First-principles data

LDA gives a (001)-oriented ordered InGa0.5Al0.5Se3 surface in #15 (7.9 Å slab) an ionization potential of 5.76 eV.

SOGGA predicts that a (100)-oriented Mn2BaGe2 surface in #139 (8.1 Å slab) (remark: doubtful: it includes the strain energy of another functional's geometry) has a surface energy of 1.02 J/m².

PBEsol gives CuBaBSe3 in #12 (remark: doubtful) a hole mass (harmonic mean over directions) of 0.490 m_e.

PBEsol predicts that MgBaAsH in #129 has a formation energy of -0.82 eV per atom.

rev-vdW-DF2 predicts that SiSbSe3 in R-3 has an elastic constant C44 of 9.97 GPa, a Poisson's ratio (Hill average) of 0.278 and a hole mass (harmonic mean over directions) of 0.328 m_e.

DD-r2SCANH gives fluorine-site bromine in PtS4F in #2 (site fraction 1/4) a calculated widest gap near the Fermi level of 2.697 eV and a calculated gap between filled and empty levels of 2.697 eV.

r²SCAN predicts that a neutral aluminum monovacancy (site 1 of 2) in ordered YIn0.2Al0.8 in #123 (40-atom supercell) has a mean outward shift of the defect site's first shell of neighbours of -0.070 Å and a largest shift of a host atom of 0.103 Å.

MACE-MPA-0 (machine-learned potential) predicts that SnZrPb2O6 in #146 has a volume of 14.5 Å³ per atom.